First-principles data

Task: estimate the RPBE//rev-vdW-DF2 result for the reaction CH2* → CH* + H* on Ir(111) (remark: not checked against measurements).
Answer: surface reaction energy ΔE, each adsorbate in its own cell -0.67 eV

Task: estimate the HSE06 on r2SCAN+rVV10 geometries result for rock salt GaN with Sc on 25% of the cation sites (stress-free, one quasi-random Ga36Sc12N48 cell) (remark: not checked against measurements).
Answer: valence band edge relative to the wurtzite VBM, with levels aligned at the anions 0.63 eV and ΔCBM vs. wurtzite, anion alignment -0.15 eV

Q: What does r2SCAN+rVV10 give for polar orthorhombic HfO<sub>2</sub> (space group 29) with cation-site Sc at 6.25% and compensating O vacancies on 1.56% of the O sublattice ((001)-oriented film, ε = -2% (biaxial), one Hf<sub>30</sub>Sc<sub>2</sub>O<sub>63</sub> special quasirandom structure, monodomain, x1 along the long cell axis, x3 along P referenced to fluorite) (remark: not checked against measurements)?
A: The stress-form piezoelectric constant (e33) is -0.69 C m⁻², the stress-form piezoelectric constant (e31) is -0.72 C m⁻², the stress-form piezoelectric constant (e32) is -1.40 C m⁻², the stress-form piezoelectric constant (e15) is -0.01 C m⁻² and the stress-form piezoelectric constant (e24) is 0.75 C m⁻².

Q: What does PBEsol on r2SCAN+rVV10 geometries give for a polar Pca2_1 Hf<sub>0.5</sub>Zr<sub>0.5</sub>O<sub>2</sub>(001) slab between the (110) faces of two tantalum electrodes shorted together (single-domain ordered-alloy slab with 8 cation planes, bcc tantalum strained to fit it, atomically abrupt interfaces, polarization measured from the cubic fluorite structure) (remark: not checked against measurements)?
A: The out-of-plane electric field in the film (negative when opposite to the polarization) is 1.7 MV/cm.

Task: estimate the r2SCAN+rVV10//rev-vdW-DF2 result for the reaction (Cp)* → CHCHCHCHCH* on Si-terminated CoSi2(111) (remark: not checked against measurements).
Answer: surface reaction energy ΔE, each adsorbate in its own cell -0.16 eV

Task: estimate the HSE06 result for an adatom of O on free-standing monolayer MoSi2N4.
Answer: equilibrium charge state at midgap -1 e, largest stable q (signed) 0.00 e and q<sub>min</sub> (stable charge states) -2 e

Task: estimate the PBEsol on HSE06 geometries result for the V<sub>Si</sub>–V<sub>C</sub> center in β-SiC (3C polytype, charge 0, spin 1, about C3v symmetry, nucleus: C with 3 Si at 1.83 Å, with the most spin, mean of 3 alike).
Answer: isotropic HFCC for ¹³C 57.3 MHz, b(¹³C) (where A∥ = a + 2b) 19.9 MHz and net unpaired spin inside the atomic Voronoi polyhedron 0.473 electrons

Q: What does PBE0-D3(BJ)//ωB97X-D3(BJ) give for InBr<sub>2</sub>⁻ formation by electron attachment to gas-phase InBr<sub>3</sub> with loss of a neutral bromine atom (remark: not checked against measurements)?
A: The 0 K thermochemical limit for the reaction is -0.10 eV.